Computed values

We ran r2SCAN+rVV10 on the NbAs(001) [I41md]/Rb2CaH4(001) [I4/mmm] interface and found that its d_min (film–substrate) is 3.16 Å and its interface dipole potential is 0.97 eV.

When the NbAs(001) [I41md]/SrGeO3(10-1) [C2/c] interface is calculated with r2SCAN+rVV10, the d_min (film–substrate) is 2.30 Å and the interface dipole potential is 0.43 eV.